First-principles data

The tin impurity atom on the (110) facet of W in Im-3m, No. 229 (on unreconstructed stepped (5 4 -1) with 11.6 Å terraces and step edges parallel to [1-11], one Sn every 8.2 Å along the step direction) was studied in RPBE on rescaled PBEsol geometries (remark: the same calculation in r2SCAN+rVV10 missed its lab check), where its binding energy to the step (from its best terrace site to its best step site, positive if it gathers at steps) equals 0.46 eV, its change in the step energy per length (on moving the Sn from the terrace to the step) equals -55 meV/Å, its log10 of the ratio of its best step site's occupancy to its best terrace site's (dilute Boltzmann estimate at 25 °C) equals 7.8, its log10 of the ratio of its best step site's occupancy to its best terrace site's (dilute Boltzmann estimate at 200 °C) equals 4.9 and its log10 of the ratio of its best step site's occupancy to its best terrace site's (dilute Boltzmann estimate at 400 °C) equals 3.4.

The band of the scissor of CH2 bonded to C and Ru (one mode per cell) at the reacting site after the step Pt(MeCp)Me3 → C9H15Pt* + H* (Pt(MeCp)Me3 dissociates at a C-H bond of the ring's methyl) on Ru(0001), with a quarter layer of O in hcp hollows (2×2) (slab model with a cell area of 1.0 nm²) was studied in r2SCAN+rVV10 (remark: not checked against measurements; the product may have lower forms), where its infrared intensity (per cell, field normal to the surface) equals 3.7 km/mol.

Within PBEsol on HSE06 geometries, a pair made of Zn substituting for Al and Ti substituting for Al in wurtzite AlN (spin-1/2 center with charge +1, near-Cs symmetry) is found to have a net spin on all the Al atoms of 0.02 electrons, a net spin on all the N atoms of 0.91 electrons, a net spin on all the Ti atoms of 0.00 electrons and a net spin on all the Zn atoms of 0.06 electrons.

strontium and molybdenum co-doped tetragonal-phase ZrO2 (P42/nmc), at 3.12% and 3.12% of cation sites, respectively (no applied stress, one SQS realization with cell contents Zr30SrMoO64) was studied in HSE06 on r2SCAN+rVV10 geometries (remark: the same calculation in r2SCAN+rVV10 missed its lab check), where its energy relative to the polar Pca21 phase equals 1.2 meV per formula unit.